First-principles data

Crystal, Case, Theory, Remark, Result
Al(111)/wz-AlN(0001)/Al(111) heterostructure under short-circuit conditions, "8 cation planes thick, fcc Al strained to fit the film, abrupt single-domain model, polarized from bottom to top, with one N vacancy in the layer of cation plane 3 from the bottom, one per 58 Å², neutral cell", LDA on r2SCAN+rVV10 geometries, not checked against measurements; an electrode reconstructed, "vacancy creation energy referred to N2 at 0 K, with no correction 5.63 eV"
a shorted capacitor of polar (Pca21) HfO2 (111) between Ru(0001) electrodes, "6 cation planes thick, hcp Ru strained to fit the film, abrupt single-domain model, polarization counted from cubic fluorite, polarized from bottom to top, with one O vacancy just under cation plane 3 from the bottom (by its place in the cubic fluorite), on a site that is fourfold in the bulk, one per 45 Å², neutral cell", PBEsol with a finer k-mesh on r2SCAN+rVV10 geometries, not checked against measurements, "vacancy creation energy referred to O2 at 0 K, with no correction 6.20 eV"